Computed values

At the r2SCAN level, the (10-10) surface plane of hexagonal Au1 La3 S7 Si1 [P63, #173] (terminated by half a plane of Au over S) shows a displacement of surface gold atoms away from the middle of the slab of -0.35 Å.

According to r2SCAN, the (112) surface of Eu3Pd4As4 [Pmmm] (ending in As over As and EuPd) has a displacement of surface arsenic atoms away from the middle of the slab of -0.15 Å.

According to r2SCAN, the (11-22) surface plane of hexagonal Al2 H3 O9 P3 [P63/m, #176] (terminated by H over 2 O (out of PO3), Al2HPO2 (out of Al2HP2O2), O, P (out of Al2HP2O2), PO (out of PO3), H and 2 O) has a displacement of surface hydrogen atoms away from the middle of the slab of 0.16 Å.

According to r2SCAN, the (10-10) surface plane of hexagonal PuH3 [P63/mmc, #194] (terminated by half a plane of H over PuH2) has a displacement of surface hydrogen atoms away from the middle of the slab of 0.07 Å.

At the r2SCAN level, the (10-14) surface of LiSbF6 [R-3] (ending in F over F) shows a displacement of surface fluorine atoms away from the middle of the slab of 0.07 Å.

According to r2SCAN+U, the (011) surface plane of farringtonite-type MgCo2(PO4)2 (terminated by O over Co, O, P and O) has a displacement of surface oxygen atoms away from the middle of the slab of -0.14 Å.

At the r2SCAN+rVV10 level, the (001) surface of Rb2Pt3S4 [Fmmm] (ending in Rb over 2 S) shows a displacement of surface rubidium atoms away from the middle of the slab of 0.00 Å.

At the r2SCAN level, the (11-20) surface plane of hexagonal Ge1 Ni2 [P63/mmc, #194] (terminated by Ge1 Ni2 over Ge1 Ni2) shows a displacement of surface germanium atoms away from the middle of the slab of 0.18 Å.